Calculated properties

When gaseous C2F4 (name: tetrafluoroethylene) is calculated with binary-encounter-Bethe (BEB) theory on Hartree-Fock orbitals with an ωB97M-V threshold, the peak total electron-impact ionization cross section is 6.67 Å².

We ran binary-encounter-Bethe (BEB) theory on Hartree-Fock orbitals with an ωB97M-V threshold on gaseous HfMeCl3 (name: trichloro(methyl)hafnium) (remark: not checked against measurements; Hartree-Fock's electronic state may differ from DFT's) and found that its peak total electron-impact ionization cross section is 15.4 Å² and its electron energy at the peak of the ionization cross section is 72 eV.

When gaseous nPrCHO (name: butanal) is calculated with binary-encounter-Bethe (BEB) theory on Hartree-Fock orbitals with an ωB97M-V threshold, the peak total electron-impact ionization cross section is 11.1 Å².

We ran binary-encounter-Bethe (BEB) theory on Hartree-Fock orbitals with an ωB97M-V threshold on gaseous MoCl5(NMe3) (name: pentachloro(trimethylamine)molybdenum) (remark: not checked against measurements; its ionization threshold is unsure; Hartree-Fock's electronic state may differ from DFT's) and found that its peak total electron-impact ionization cross section is 29.5 Å² and its electron energy at the peak of the ionization cross section is 74 eV.

We ran binary-encounter-Bethe (BEB) theory on Hartree-Fock orbitals with an ωB97M-V threshold on gaseous FeCp(CO)2 (name: dicarbonyl(cyclopentadienyl)iron) (remark: not checked against measurements; Hartree-Fock's electronic state may differ from DFT's) and found that its peak total electron-impact ionization cross section is 17.7 Å² and its electron energy at the peak of the ionization cross section is 90 eV.

When gaseous AlMe2F (name: fluorodimethylaluminium) is calculated with binary-encounter-Bethe (BEB) theory on Hartree-Fock orbitals with an ωB97M-V threshold (remark: not checked against measurements), the peak total electron-impact ionization cross section is 9.39 Å² and the electron energy at the peak of the ionization cross section is 77 eV.

We ran binary-encounter-Bethe (BEB) theory on Hartree-Fock orbitals with an ωB97M-V threshold on gaseous Re(OH)3 (name: trihydroxorhenium) (remark: not checked against measurements; Hartree-Fock's electronic state may differ from DFT's) and found that its peak total electron-impact ionization cross section is 10.1 Å² and its electron energy at the peak of the ionization cross section is 88 eV.

When gaseous Mo(iPrCp)2 (name: bis(isopropylcyclopentadienyl)molybdenum) is calculated with binary-encounter-Bethe (BEB) theory on Hartree-Fock orbitals with an ωB97M-V threshold (remark: not checked against measurements; Hartree-Fock's electronic state may differ from DFT's), the peak total electron-impact ionization cross section is 42.8 Å² and the electron energy at the peak of the ionization cross section is 73 eV.

We ran binary-encounter-Bethe (BEB) theory on Hartree-Fock orbitals with an ωB97M-V threshold on gaseous [AlF3]2 (name: aluminium trifluoride dimer) (remark: not checked against measurements; its ionization threshold is unsure) and found that its peak total electron-impact ionization cross section is 9.11 Å² and its electron energy at the peak of the ionization cross section is 121 eV.

We ran binary-encounter-Bethe (BEB) theory on Hartree-Fock orbitals with an ωB97M-V threshold on gaseous P(vinyl)3 (name: trivinylphosphine) (remark: not checked against measurements) and found that its peak total electron-impact ionization cross section is 17.9 Å² and its electron energy at the peak of the ionization cross section is 70 eV.

When gaseous CuI2 (name: copper diiodide) is calculated with binary-encounter-Bethe (BEB) theory on Hartree-Fock orbitals with an ωB97M-V threshold (remark: not checked against measurements; its ionization threshold is unsure; Hartree-Fock's electronic state may differ from DFT's), the peak total electron-impact ionization cross section is 12.4 Å² and the electron energy at the peak of the ionization cross section is 64 eV.

When gaseous Al(OiPr) (name: isopropoxoaluminium) is calculated with binary-encounter-Bethe (BEB) theory on Hartree-Fock orbitals with an ωB97M-V threshold (remark: not checked against measurements), the peak total electron-impact ionization cross section is 12.4 Å² and the electron energy at the peak of the ionization cross section is 71 eV.

When gaseous YH2(OH) (name: dihydrido(hydroxo)yttrium) is calculated with binary-encounter-Bethe (BEB) theory on Hartree-Fock orbitals with an ωB97M-V threshold (remark: not checked against measurements; Hartree-Fock's electronic state may differ from DFT's), the peak total electron-impact ionization cross section is 7.49 Å² and the electron energy at the peak of the ionization cross section is 67 eV.

When gaseous MgBr2 (name: magnesium dibromide) is calculated with binary-encounter-Bethe (BEB) theory on Hartree-Fock orbitals with an ωB97M-V threshold (remark: not checked against measurements), the peak total electron-impact ionization cross section is 10.9 Å² and the electron energy at the peak of the ionization cross section is 57 eV.

When gaseous TiEtCl (name: chloro(ethyl)titanium) is calculated with binary-encounter-Bethe (BEB) theory on Hartree-Fock orbitals with an ωB97M-V threshold (remark: not checked against measurements; its ionization threshold is unsure; Hartree-Fock's electronic state may differ from DFT's), the peak total electron-impact ionization cross section is 12.7 Å² and the electron energy at the peak of the ionization cross section is 72 eV.

When gaseous AlF3(NCMe) (name: (acetonitrile)trifluoroaluminium) is calculated with binary-encounter-Bethe (BEB) theory on Hartree-Fock orbitals with an ωB97M-V threshold (remark: not checked against measurements; its ionization threshold is unsure), the peak total electron-impact ionization cross section is 10.4 Å² and the electron energy at the peak of the ionization cross section is 100 eV.

We ran binary-encounter-Bethe (BEB) theory on Hartree-Fock orbitals with an ωB97M-V threshold on gaseous Y(tBu)Cl2 (name: (tert-butyl)dichloroyttrium) (remark: not checked against measurements; Hartree-Fock's electronic state may differ from DFT's) and found that its peak total electron-impact ionization cross section is 21.0 Å² and its electron energy at the peak of the ionization cross section is 72 eV.

We ran binary-encounter-Bethe (BEB) theory on Hartree-Fock orbitals with an ωB97M-V threshold on gaseous Te(SMe)2 (name: bis(methanethiolato)tellurium) (remark: not checked against measurements) and found that its peak total electron-impact ionization cross section is 18.3 Å² and its electron energy at the peak of the ionization cross section is 62 eV.

When gaseous In(vinyl)2 (name: divinylindium) is calculated with binary-encounter-Bethe (BEB) theory on Hartree-Fock orbitals with an ωB97M-V threshold (remark: not checked against measurements), the peak total electron-impact ionization cross section is 14.2 Å² and the electron energy at the peak of the ionization cross section is 70 eV.

When gaseous RuCl2(CO)3 (name: tricarbonyldichlororuthenium) is calculated with binary-encounter-Bethe (BEB) theory on Hartree-Fock orbitals with an ωB97M-V threshold (remark: not checked against measurements; Hartree-Fock's electronic state may differ from DFT's), the peak total electron-impact ionization cross section is 17.8 Å² and the electron energy at the peak of the ionization cross section is 84 eV.

When gaseous GaFCl (name: chlorofluorogallium) is calculated with binary-encounter-Bethe (BEB) theory on Hartree-Fock orbitals with an ωB97M-V threshold, the peak total electron-impact ionization cross section is 6.65 Å².

When gaseous SiH(OEt) (name: ethoxohydridosilicon) is calculated with binary-encounter-Bethe (BEB) theory on Hartree-Fock orbitals with an ωB97M-V threshold (remark: not checked against measurements), the peak total electron-impact ionization cross section is 10.4 Å² and the electron energy at the peak of the ionization cross section is 72 eV.

We ran binary-encounter-Bethe (BEB) theory on Hartree-Fock orbitals with an ωB97M-V threshold on gaseous VO(OiPr)2 (name: diisopropoxooxovanadium) (remark: not checked against measurements; Hartree-Fock's electronic state may differ from DFT's) and found that its peak total electron-impact ionization cross section is 22.3 Å² and its electron energy at the peak of the ionization cross section is 85 eV.

We ran binary-encounter-Bethe (BEB) theory on Hartree-Fock orbitals with an ωB97M-V threshold on gaseous SnMe3(OMe) (name: methoxotrimethyltin) (remark: not checked against measurements) and found that its peak total electron-impact ionization cross section is 16.9 Å² and its electron energy at the peak of the ionization cross section is 74 eV.

When gaseous Mn(CO)2 (name: dicarbonylmanganese) is calculated with binary-encounter-Bethe (BEB) theory on Hartree-Fock orbitals with an ωB97M-V threshold (remark: not checked against measurements; Hartree-Fock's electronic state may differ from DFT's), the peak total electron-impact ionization cross section is 9.08 Å² and the electron energy at the peak of the ionization cross section is 88 eV.

We ran binary-encounter-Bethe (BEB) theory on Hartree-Fock orbitals with an ωB97M-V threshold on gaseous Ir(PF3)3 (name: tris(trifluorophosphine)iridium) (remark: not checked against measurements; Hartree-Fock's electronic state may differ from DFT's) and found that its peak total electron-impact ionization cross section is 19.8 Å² and its electron energy at the peak of the ionization cross section is 106 eV.

When gaseous CBrI3 (name: bromotriiodomethane) is calculated with binary-encounter-Bethe (BEB) theory on Hartree-Fock orbitals with an ωB97M-V threshold (remark: not checked against measurements), the peak total electron-impact ionization cross section is 20.8 Å² and the electron energy at the peak of the ionization cross section is 58 eV.

We ran binary-encounter-Bethe (BEB) theory on Hartree-Fock orbitals with an ωB97M-V threshold on gaseous Ta(vinyl)Cl4 (name: tetrachloro(vinyl)tantalum) (remark: not checked against measurements; Hartree-Fock's electronic state may differ from DFT's) and found that its peak total electron-impact ionization cross section is 20.1 Å² and its electron energy at the peak of the ionization cross section is 73 eV.

When gaseous GaCl3(py) (name: trichloro(pyridine)gallium) is calculated with binary-encounter-Bethe (BEB) theory on Hartree-Fock orbitals with an ωB97M-V threshold (remark: not checked against measurements), the peak total electron-impact ionization cross section is 22.6 Å² and the electron energy at the peak of the ionization cross section is 76 eV.

We ran binary-encounter-Bethe (BEB) theory on Hartree-Fock orbitals with an ωB97M-V threshold on gaseous WOBr3 (name: tribromooxotungsten) (remark: not checked against measurements; Hartree-Fock's electronic state may differ from DFT's) and found that its peak total electron-impact ionization cross section is 16.0 Å² and its electron energy at the peak of the ionization cross section is 70 eV.

When gaseous AlEt (name: ethylaluminium) is calculated with binary-encounter-Bethe (BEB) theory on Hartree-Fock orbitals with an ωB97M-V threshold (remark: not checked against measurements), the peak total electron-impact ionization cross section is 9.78 Å² and the electron energy at the peak of the ionization cross section is 59 eV.

When gaseous Si(CF3)4 (name: tetrakis(trifluoromethyl)silane) is calculated with binary-encounter-Bethe (BEB) theory on Hartree-Fock orbitals with an ωB97M-V threshold (remark: not checked against measurements; its ionization threshold is unsure), the peak total electron-impact ionization cross section is 18.0 Å² and the electron energy at the peak of the ionization cross section is 124 eV.